Ni$_{5}$Cu$_{6}$ (C2/m)
functional: DFT (r2SCAN)
remark: metallic, and in good metals electrons carry most of the heat
bulk over shear modulus: 2.48
longitudinal sound speed: 5.55 km/s
transverse sound speed: 2.84 km/s
mean sound speed: 3.18 km/s
Debye temperature: 426 K
minimum lattice thermal conductivity: 1.3 W/(m K)

Mg$_{2}$FeH$_{6}$ (Fm$\bar{3}$m)
functional: DFT (r2SCAN)
bulk over shear modulus: 1.27
longitudinal sound speed: 7.82 km/s
transverse sound speed: 4.85 km/s
mean sound speed: 5.34 km/s
Debye temperature: 826 K
minimum lattice thermal conductivity: 2.6 W/(m K)

NbPN3 (Amm2)
functional: DFT (r2SCAN)
remark: metallic, and in good metals electrons carry most of the heat
bulk over shear modulus: 2.62
longitudinal sound speed: 8.81 km/s
transverse sound speed: 4.43 km/s
mean sound speed: 4.97 km/s
Debye temperature: 616 K
minimum lattice thermal conductivity: 1.7 W/(m K)

BaSrPdF6 (Aea2)
functional: DFT (r2SCAN)
bulk over shear modulus: 3.06
longitudinal sound speed: 4.39 km/s
transverse sound speed: 2.09 km/s
mean sound speed: 2.36 km/s
Debye temperature: 274 K
minimum lattice thermal conductivity: 0.73 W/(m K)

AgIn$_{4}$AlTe$_{8}$ (P$\bar{4}$2m)
functional: r2SCAN+rVV10
bulk over shear modulus: 2.03
longitudinal sound speed: 2.97 km/s
transverse sound speed: 1.62 km/s
mean sound speed: 1.81 km/s
Debye temperature: 166 K
minimum lattice thermal conductivity: 0.33 W/(m K)

crawfordite (Na$_{3}$Sr(CO$_{3}$)(PO$_{4}$))
functional: DFT (r2SCAN)
bulk over shear modulus: 2.43
longitudinal sound speed: 5.26 km/s
transverse sound speed: 2.71 km/s
mean sound speed: 3.03 km/s
Debye temperature: 388 K
minimum lattice thermal conductivity: 1.1 W/(m K)

C$_{4}$H$_{4}$Li$_{2}$O$_{6}$ (Cc)
functional: r2SCAN+rVV10
bulk over shear modulus: 2.04
longitudinal sound speed: 5.45 km/s
transverse sound speed: 2.97 km/s
mean sound speed: 3.31 km/s
Debye temperature: 475 K
minimum lattice thermal conductivity: 1.5 W/(m K)

BaFeGa$_{3}$ (Pm$\bar{3}$m)
functional: DFT (r2SCAN)
remark: metallic, and in good metals electrons carry most of the heat
bulk over shear modulus: 1.40
longitudinal sound speed: 4.39 km/s
transverse sound speed: 2.66 km/s
mean sound speed: 2.94 km/s
Debye temperature: 316 K
minimum lattice thermal conductivity: 0.70 W/(m K)

Ag$_{2}$Mg$_{3}$F$_{8}$ (C2/m)
functional: DFT (r2SCAN)
bulk over shear modulus: 3.80
longitudinal sound speed: 4.54 km/s
transverse sound speed: 2.00 km/s
mean sound speed: 2.26 km/s
Debye temperature: 283 K
minimum lattice thermal conductivity: 0.84 W/(m K)

BaY$_{4}$Zn$_{5}$ (P4/mmm)
functional: DFT (r2SCAN)
remark: metallic, and in good metals electrons carry most of the heat
bulk over shear modulus: 1.75
longitudinal sound speed: 4.10 km/s
transverse sound speed: 2.34 km/s
mean sound speed: 2.60 km/s
Debye temperature: 267 K
minimum lattice thermal conductivity: 0.58 W/(m K)

LaAgAl$_{4}$Ge$_{2}$ (R$\bar{3}$m)
functional: DFT (r2SCAN)
remark: metallic, and in good metals electrons carry most of the heat
bulk over shear modulus: 1.72
longitudinal sound speed: 5.42 km/s
transverse sound speed: 3.10 km/s
mean sound speed: 3.45 km/s
Debye temperature: 372 K
minimum lattice thermal conductivity: 0.85 W/(m K)

kotoite-type Mg$_{3}$(BO$_{3}$)$_{2}$
functional: DFT (r2SCAN)
bulk over shear modulus: 1.58
longitudinal sound speed: 8.99 km/s
transverse sound speed: 5.27 km/s
mean sound speed: 5.84 km/s
Debye temperature: 828 K
minimum lattice thermal conductivity: 2.5 W/(m K)